Co(SO₄)₂ (space group P1)
functional: r2SCAN+U
conduction-band effective mass at 23° from [111]: 34 m_0